Calculated properties

r2SCAN gives a (10-1)-oriented surface of ScCu2YS4 (P21/m) a surface energy per unit area of 0.5 J m-2.
r2SCAN predicts that ScCa2O3 (Immm) has a net spin moment of 0.0 μB/atom.
HSE06+D3 gives Mo2Al2GaBi3Se13 (P312) a calculated smallest direct band-gap energy Eg,dir of 0.86 eV, a calculated Eg^SOC of 0.85 eV, a mass per unit volume of 6.39 g/cm^3 and a formation energy with respect to competing phases of 98 meV per atom.
r2SCAN+rVV10 predicts that CsRbTl2Te4 (I422) has a net spin moment of 0.0 μB/atom.
r2SCAN+rVV10 predicts that beta-ThSi2 has a bulk modulus B0 of 117 GPa.
r2SCAN gives Sn7HfMg7GeF48 (R3) a net spin moment of 0.0 μB/atom.
r2SCAN predicts that Ru3Ti2Zr (Cmmm) has a bulk modulus B0 of 213 GPa.
the study of adsorption in HSE06 (starting from r2SCAN's structures) predicts that a (0001)-oriented surface of Zr2ScAgTe6 (P-31m) has a ΔE_ads(CO) at the HSE06 level of -0.57 eV.
G₀W₀@r2SCAN predicts that HfMgN2 (I41/amd) (start: r²SCAN) has a lowest direct r2SCAN+G0W0 bandgap of 1.94 eV and a lowest direct bandgap relative to the fundamental bandgap (one-shot GW from r2SCAN) of 0.00 eV.
r2SCAN predicts that InLu3O6 (Ia-3) has a shear modulus G of 67 GPa and a Young modulus of 178 GPa.
HSE06 predicts that ZrCl4 (P21212) has a calculated smallest direct band-gap energy Eg,dir of 4.45 eV.
r2SCAN+rVV10 gives a (001)-oriented surface of TlCu6Ni30Ta6Te6 (Cmmm) (spin-restricted) a surface energy per unit area of 0.2 J m-2.
r2SCAN predicts that Zn3Al3O8 (R-3m) has a shear modulus G of 89 GPa and a Young modulus of 231 GPa.
r2SCAN+rVV10 predicts that a (101)-oriented surface of WLiO3 (P21/c) (against: TiO2) (remark: about 0.7 eV less on a face of like energy) has an ionization potential (semilocal DFT) of 5.19 eV and a semilocal EA of 4.12 eV.
r2SCAN gives a (113)-oriented surface of Hf8YCaC3N7 (P2/m) (remark: on (113), N next to Y, H to Ca, N and Y) an Ea(NH3* dissociation, r2SCAN) of 0.56 eV and a TS energy for NH3 bond scission calculated with the r2SCAN meta-GGA of -0.35 eV.
r2SCAN gives Hf5La3TlSe3S10 (C2/m) a mass per unit volume of 6.37 g/cm^3, a crystal binding energy relative to isolated atoms of 5.69 eV per atom and a D(EF) of 0.28 per eV per atom.
OFR2 gives V2Ti2Rh2N3 (P-3m1) a mass per unit volume of 7.67 g/cm^3 and a D(EF) of 0.64 per eV per atom.
r2SCAN+rVV10 predicts that Zr4Sc3CsN8 (P3m1) has a net spin moment of 0.0 μB/atom.
r2SCAN predicts that Rh3HfB (Pm-3m) has a mass per unit volume of 12.03 g/cm^3, a formation energy with respect to competing phases of 43 meV per atom, a crystal binding energy relative to isolated atoms of 6.59 eV per atom and a D(EF) of 0.02 per eV per atom.
r2SCAN gives a (310)-oriented surface of A15 SnMo3 (Pm-3n) a surface energy per unit area of 2.3 J m-2.
r2SCAN gives ordered CuW0.5Mo0.5O4 (P-1) a shear modulus G of 55 GPa and a Young modulus of 142 GPa.
r2SCAN gives a (101)-oriented surface of Mo2ThO8 (P21/c) a surface energy per unit area of 0.6 J m-2.
r2SCAN gives Fe10Si6B (P-31m) a cell volume per atom of 11 Å^3/atom.
r2SCAN gives a (041)-oriented surface of InNi2Nd2 (Cmmm) (spin-restricted) a surface energy per unit area of 1.1 J m-2.
r2SCAN gives Ru7IrB16 (Imm2) a shear modulus G of 164 GPa and a Young modulus of 416 GPa.
r2SCAN predicts that Ir4Os2Mn3 (I4/mmm) has a calculated VBM–CBM gap of 0.0 eV.
r2SCAN predicts that the (110) surface of AgCuZnGeS4 (I-4) has a surface energy per unit area of 0.6 J m-2.
r2SCANh gives Mo2PrLiO8 (P2/c) a cell volume per atom of 13 Å^3/atom.
r2SCAN+U predicts that Ho2Ti2O7 (Fd-3m) has a mass per unit volume of 7.01 g/cm^3 and a formation energy with respect to competing phases of 6 meV per atom. In experiments on Ho2Ti2O7 (Fd-3m), the density is 6940 kg/m³.
r2SCAN predicts that NiCs4As2 (R-3m) has a bulk modulus B0 of 14 GPa.
r2SCAN+U+rVV10 gives Sr2Ti6O13 (C2/m) a formation energy of -3.3 eV per atom.
r2SCAN predicts that a (001)-oriented surface of HfCr2InK2Se8 (C2/m) has a hydrogen adsorption energy calculated with the r²SCAN functional of -0.60 eV, an OH adsorption energy (r2SCAN) of 0.54 eV and a r²SCAN adsorption energy difference ΔE_H − ΔE_OH of -1.14 eV.